Computed values

gas-phase reaction NiCl2(SMe2) → NiCl2 + Me2S by a collision-limit estimate on ωB97M-V//PBE0-D3(BJ) (remark: not checked against measurements) → log10 of an upper bound on the high-pressure rate constant in s⁻¹ (200 °C) 5.2, log10 of an upper bound on the high-pressure rate constant in s⁻¹ (300 °C) 7.2, log10 of an upper bound on the high-pressure rate constant in s⁻¹ (400 °C) 8.6
Sc-doped wurtzite AlN with Sc on 50% of cation sites, (0001) film at +1% biaxial strain, one quasi-random Al24Sc24N48 cell by HSE06 on r2SCAN+rVV10 geometries (remark: this method missed its lab check) → theoretical band gap (counting any defect levels) 3.10 eV
interstitial B in the Ir(111) subsurface, 1.7 B atoms/nm², most stable site up to 2.15 Å deep by rev-vdW-DF2 → largest displacement of a host atom 0.28 Å
the Σ61 (650)[001] symmetric tilt grain boundary in fcc Cu by DFT-PBEsol (remark: not checked against measurements; a lower structure may exist; may depend on the cell's size) → work of separation 3.48 J/m²
elementary step Ta(CH3)3Cl2* + * → Ta(CH3)2Cl2* + CH3* on Si-terminated TaSi2(10-12) by harmonic transition-state theory on RPBE//rev-vdW-DF2 (remark: the reactant is unbound in this method, so this means little) → log10 of the forward rate constant in s⁻¹ (200 °C) 10.1, log10 of the forward rate constant in s⁻¹ (300 °C) 10.7, log10 of the forward rate constant in s⁻¹ (400 °C) 11.1
vapor-phase conversion of Pt(CH2CHCH2)2 into PtH2(CH2CHCH2)2 via H2 oxidative addition by transition-state theory with Eckart tunneling on CCSD(T)//ωB97X-D3(BJ) (remark: the same calculation in ωB97M-V missed its lab check on rates; may be far slower at low pressure; its basis overbinds saddles with such heavy atoms, so the barrier is probably too low) → log10 of the rate constant in cm³ molecule⁻¹ s⁻¹ (100 °C, high-pressure limit) -22.1, log10 of the rate constant in cm³ molecule⁻¹ s⁻¹ (200 °C, high-pressure limit) -19.9, log10 of the rate constant in cm³ molecule⁻¹ s⁻¹ (300 °C, high-pressure limit) -18.5, log10 of the rate constant in cm³ molecule⁻¹ s⁻¹ (400 °C, high-pressure limit) -17.5
low-density a-InGaZnO4 model with ρ = 5.24 g·cm⁻³, In atom (bonded to 5 O at 2.07 to 2.24 Å), defect-free, quenched sample 6 by LAK on r2SCAN geometries (remark: such values missed their lab check, which had only other elements; a learned potential made the glass) → quadrupole coupling C_Q of ¹¹⁵In 74 MHz
anatase titanium dioxide (#141), Cl_i by DFT (r2SCAN) → distance from the Cl atom to its nearest neighbour, O (charge +3) 1.73 Å, distance from the Cl atom to its nearest neighbour, O (charge +1) 1.80 Å, distance from the Cl atom to its nearest neighbour, Ti (charge -1) 2.34 Å
HN(CH3)2* on Si-terminated TiSi2(021) (C49 phase, cell with a < c < b) by optB88-vdW//rev-vdW-DF2 (remark: the same calculation in rev-vdW-DF2 missed its lab check) → adsorption energy (negative if bound) -1.15 eV, formation energy (against CH4(g), NH3(g) and H2(g)) 0.73 eV
surface reaction MoO(OH)Cl(ads) → MoO(OH)(ads) + Cl(ads) on the Mo/N-terminated (001) plane of β-Mo2N by rev-vdW-DF2 → Mo-Cl distance in the transition state (breaking bond) 3.25 Å, magnitude of the transition state's imaginary frequency (rigid slab) 50 cm-1, net Bader charge on the adsorbate in the transition state -1.18 e, zero-point correction to the forward barrier -0.01 eV
bare Ru(0001), ordered monolayer of the alcohol C4H10O (R-OH → RO* + ½ H2, R = butyl), 5.29 molecules per nm², 1 per cell by rev-vdW-DF2 (remark: this kind of calculation missed its lab check; such changes were mostly too negative) → change in work function on coating -2.23 eV
an O vacancy in amorphous In-Ga-Zn oxide (In:Ga:Zn = 2:1:2), 161-atom sample no. 2 by HSE06 (relaxed in HSE06) + transition-state theory with r2SCAN prefactors (remark: a learned potential made the glass; not checked against measurements) → activation energy of the defect's diffusivity (charge +2, 100 to 400 °C) 1.36 eV, log10 of the diffusivity's Arrhenius prefactor in cm²/s (charge +2, 100 to 400 °C) -1.2